Calculated properties

Pd$_3$In (Pmmn) by r²SCAN -> interband imaginary permittivity ε″ at 3 eV 9.4, interband imaginary permittivity ε″ at 5 eV 5.1
ZrTi$_2$Pd$_4$Sb$_4$ (Pm) by HSE06 -> largest unsigned sphere-projected magnetic moment among titanium sites 0.85 μ_B